Q: What does r2SCAN+D4 give for a slab cut parallel to the (110) plane of indium arsenide (film thickness ~9 Å)?
A: The VBM depth below vacuum is 5.14 eV.

Q: What does rSCAN give for cubic RhSn (0 0 1) (P2_13) (10.2 Å slab)?
A: The density of states N(E) averaged over approximately EF ± 0.2 eV is 0.494 states/eV per atom.

Q: What does rSCAN give for the (010) surface of Cd3ZnSe4 (Cm) (8.4 Å film)?
A: The theoretical lowest direct band-gap energy E_dir is 2.093 eV.

Q: What does DFT (PBEsol) give for a neutral Pb-on-Nb antisite in cubic BaNb2O6Pb (Fm-3m) (30-site supercell)?
A: The density of states N(E) averaged over approximately EF ± 0.4 eV is 0.207 states/eV per atom.

Q: What does DFT-LDA give for the (111) surface of diamond cubic Si (Fd-3m) (9.4 Å film, hydrogen-capped)?
A: The theoretical lowest direct band-gap energy E_dir is 1.702 eV.
In experiments on Si (Fd-3m), the smallest direct gap is 3.35 eV (298 K, unstrained, E0' transition at zone centre).

Q: What does r2SCAN meta-GGA give for monoclinic AlGaS3 (Cm) (remark: doubtful: it includes the strain energy of another functional's geometry)?
A: The E_form is -0.96 eV/atom.

Q: What does PET-MAD-S 1.6 (machine-learned potential) give for trigonal copper indium telluride (P3m1)?
A: The Hill shear modulus is 17.17 GPa, the Hill Young's modulus EH is 45.73 GPa, the single-crystal elastic constant C11 is 72.23 GPa, the single-crystal elastic constant C12 is 35.90 GPa, the single-crystal elastic constant C13 is 25.20 GPa and the single-crystal elastic constant C33 is 90.65 GPa.
In the lab, CuInTe2 (chalcopyrite, I-42d) shows a Young's modulus of 64 GPa (ultrasound).

Task: estimate the MACE-MPA-0 (machine-learned potential) result for L11 CuNi (11-20) (4.9 Å slab).
Answer: surface formation energy 1.99 J/m2

Q: What does DFT (PBE) give for tetragonal AuNa2 (1 0 0) (I4/mcm) (7.4 Å slab)?
A: The vacuum work function is 2.53 eV.

Q: What does r2SCAN meta-GGA give for the (11-20) surface of InAlZnO4 (R3m) (6.6 Å film)?
A: The surface formation energy is 1.27 J/m2.

Q: What does DFT-LDA give for orthorhombic ordered NbAs0.5P0.5 (0 1 0) (Imm2) (6.8 Å slab)?
A: The mean NN distance is 2.483 Å, the slab thickness between the outermost nuclei is 5.511 Å and the smallest interatomic separation is 2.442 Å.

Q: What does B3LYP give for a neutral Ti vacancy in tetragonal ordered Hf0.5Ti0.5O2 (I-4m2) (30-site supercell) (remark: doubtful)?
A: The theoretical largest spacing between adjacent energy levels near the Fermi level is 2.795 eV.
As measured, Hf0.5Ti0.5O2 (orthorhombic, Pbcn) has an optical gap of 3.42 eV (film, annealed, indirect allowed transition, XPS Hf:Ti 0.38:0.62, optical absorption).

Q: What does r2SCAN meta-GGA give for tetragonal bismuth oxyselenide (1 0 1) (I4/mmm) (3.7 Å slab)?
A: The surface formation energy is 0.39 J/m2.

Task: estimate the PBEsol+SOC result for Si-site Al (site 1 of 2) in orthorhombic Ge3Si2Sn (Pmn2_1) (1-in-8 replacement) (remark: doubtful: it includes the strain energy of another functional's geometry).
Answer: substitution energy 0.15 eV

Q: What does DFT (PBEsol) give for monoclinic La2OSe2 (P2_1/c)?
A: The mean bond length at the Se site for 4-fold coordination is 3.027 Å.

Task: estimate the MACE-MPA-0+D3(BJ) (machine-learned potential) result for monoclinic ordered Cd0.5Zn0.5Cl2 (C2/m).
Answer: mean atomic volume 23.0 Å3/atom